* L11 CuPt, +4.5% uniaxial strain parallel to [0001]: LDA average Fermi velocity 8.378 10⁵ m/s, isotropically averaged Drude plasma energy 7.433 eV, intraband plasma frequency ω_p (E ∥ ab) 8.130 eV, c-axis unscreened plasma energy 5.793 eV, ⟨ρλ⟩ (orientational average) 7.791 10⁻¹⁶ Ω m², ρλ figure of merit for basal-plane transport 6.752 10⁻¹⁶ Ω m²
* hcp elemental magnesium (P63/mmc, hexagonal): r2SCAN (remark: doubtful) average Fermi velocity 9.749 10⁵ m/s
* D022 vanadium trialuminide, -2.4% uniaxial strain parallel to [110]: PBEsol average Fermi velocity 2.175 10⁵ m/s, ΔE vs. the undeformed cell 8.352 meV atom⁻¹, uniaxial normal stress (compression negative) -8.017 GPa
* L12 Pd3Ti (Pm-3m, cubic), -1.6% uniaxial strain parallel to [001]: r2SCAN average Fermi velocity 2.718 10⁵ m/s, isotropically averaged Drude plasma energy 2.692 eV, intraband plasma frequency ω_p (E ∥ ab) 2.729 eV, c-axis unscreened plasma energy 2.617 eV, ⟨ρλ⟩ (orientational average) 31.16 10⁻¹⁶ Ω m², ρλ figure of merit for basal-plane transport 31.23 10⁻¹⁶ Ω m²
* trinickel silicide (Ni3Si) (Pm-3m, cubic), -1.6% uniaxial strain parallel to [110]: PBEsol average Fermi velocity 1.704 10⁵ m/s, isotropically averaged Drude plasma energy 1.841 eV, ⟨ρλ⟩ (orientational average) 24.77 10⁻¹⁶ Ω m², ΔE vs. the undeformed cell 2.845 meV atom⁻¹, uniaxial normal stress (compression negative) -5.685 GPa
* lanthanum monosulphide (LaS) (P63/mmc, hexagonal): r2SCAN average Fermi velocity 3.873 10⁵ m/s
* B2 cobalt monoaluminide: PBE (remark: doubtful) average Fermi velocity 2.923 10⁵ m/s
* InAgAu2 (P3m1, trigonal): WC average Fermi velocity 10.31 10⁵ m/s
* zirconium monosulfide (ZrS) (P4/nmm, tetragonal): r2SCAN (remark: doubtful) average Fermi velocity 4.766 10⁵ m/s
* InBNAs (R3m): PBEsol average Fermi velocity 9.924 10⁵ m/s
* CsCl-type PdMg (Pm-3m, cubic), biaxially strained by -1% in the (001) plane: MS2 (remark: doubtful) average Fermi velocity 6.143 10⁵ m/s, ΔE vs. the undeformed cell -3.645 meV atom⁻¹
* hcp Re (P63/mmc), +3% biaxial strain in the (10-10) plane: PBE (remark: doubtful) average Fermi velocity 4.844 10⁵ m/s